ωB97M-V//ωB97X-D3(BJ) predicts that the product complex of the gas-phase protolysis Rh(C2H4)2Cp + N2H4 → Rh(NH2NH)(C2H4)2 + CpH (spin singlet) (remark: not checked against measurements) has an enthalpy at 298 K relative to the separated reactants of 76.6 kJ/mol.